Simulation summary

DFT-PBE predicts that trigonal Cd₄As₂S (P3m1, #156) (-3% (0001) biaxial strain) has a mean atomic volume of 28.9 Å^3/atom. DFT-PBE gives SrTaNb2C6 (Cm) (-2.4% biaxial strain in the (010) plane) a mean atomic volume of 12.4 Å^3/atom. In experiments on TiN (Fm-3m), the C44 is 163 GPa (cubic), the Poisson's ratio is 0.19 (cubic), the longitudinal speed of sound is 9.4 km/s (Brillouin scattering), the transverse speed of sound is 5.72 km/s (Brillouin scattering) and the Debye temperature is 636 K (B1, calorimetric, computed per mole of metal atoms, not per mole of all atoms, low-temperature specific heat). WC gives rock salt titanium mononitride (Fm-3m, #225) an elastic stiffness constant C44 of 170.6 GPa, a ν (Hill average) of 0.229, a longitudinal wave velocity of the polycrystalline aggregate of 10.18 km/s, a transverse wave speed c_T in a polycrystalline solid of 6.034 km/s and a Debye temperature from elastic wave velocities of 943.1 K. r²SCAN+rVV10+SOC gives SeS2 (C2) (P1 order with 67% unlike pairs) (remark: doubtful: it includes the strain energy of another functional's geometry) a configurational energy relative to the ordered C2 structure containing 67% unlike pairs of 0.003 meV per atom. DFT-PBEsol gives orthorhombic Pb₂HfTiO₆ (Pmm2, #25) a mass density of 9.189 g/cc, a mean nearest-neighbour distance of 2.041 angstrom, an a-axis length of 4.015 angstrom, a lattice parameter b of 7.935 angstrom, a cell parameter along the c axis of 4.179 angstrom and a ⟨d_NN⟩ (Hf site, 6-fold coordination) of 2.066 angstrom. DFT-PBEsol gives monoclinic Sn₇Si (Cm, #8) (+1.5% (001) biaxial strain) a near-Fermi-level density of states (DOS, window half-width ≈ 0.2 eV) of 0.086 states/eV per atom, a total energy per atom referenced to zero strain of 3.645 meV per atom and an average in-plane stress (tensile positive) of 1.161 GPa. DFT-PBEsol gives monoclinic In₄Ga₂P₃As₃ (Cm, #8) an a-axis length of 18.07 angstrom, a lattice parameter b of 4.128 angstrom, a cell parameter along the c axis of 8.222 angstrom, a mass density of 5.096 g/cc, a mean nearest-neighbour distance of 2.494 angstrom and a lattice angle β of the conventional cell of 103.2 degrees. DFT-PBEsol gives orthorhombic NbVO₄ (Cmmm, #65) (+2.25% (001) biaxial strain, out-of-plane dimension fixed) (remark: not the ground state; doubtful) a near-Fermi-level density of states (DOS, window half-width ≈ 0.4 eV) of 0.688 states/eV per atom. DFT-PBEsol predicts that hexagonal silicon dioxide (P6₂22, #180) has a lowest zone-center optical phonon frequency (negative if imaginary) of -64.26 cm^-1. DFT-PBE predicts that orthorhombic MnFe₂Pt₃Ni₆ (Pmm2, #25) (strained +3% in shear between [001] and [100]) has a near-Fermi-level density of states (DOS, window half-width ≈ 0.4 eV) of 0.846 states/eV per atom, a spin polarisation in the vicinity of the Fermi level of -33.20 % and a maximum spin magnetic moment on a single atom of 3.434 μ_B. PBE+U predicts that Eu3Pd20Si6 (Fm-3m) has an a-axis length of 12.43 angstrom. As measured, GeSb4Te7 (amorphous) has an optical gap of 0.5 eV (film, optical transmission). HSE06@PBE predicts that hexagonal GeSb4Te7 (P-3m1) (+1.2% biaxial strain in the (0001) plane) (remark: doubtful: the step to a band edge, which was taken from another method's bands, may not hold here) has a calculated band gap of 0.25 eV. DFT-PBEsol gives tetragonal scandium orthotantalate (P-4m2, #115) (lattice fixed to that of AlTaO₄) a mean nearest-neighbour distance of 1.989 angstrom and a ⟨d_NN⟩ (Sc site, 4-fold coordination) of 2.023 angstrom. DFT-PBEsol gives FeCo2Pd4 (R-3m) a mass density of 10.80 g/cc, a mean nearest-neighbour distance of 2.591 angstrom, an a-axis length of 2.667 angstrom, a cell parameter along the c axis of 44.88 angstrom and a ⟨d_NN⟩ (Pd site, 12-fold coordination) of 2.661 angstrom. PET-OMAD-S+D3(BJ) (machine-learned potential) predicts that a 2D slab of ZrTiS₆ (biaxial strain ε_∥ = +3%) has a total energy per atom referenced to zero strain of 14.39 meV per atom and a mean in-plane stress (σ_xx + σ_yy)/2 (negative in compression) of 3.370 N/m. DFT (r2SCAN) gives a 2D slab of Si₃H (biaxial strain ε_∥ = -1%) an EA of 3.61 eV.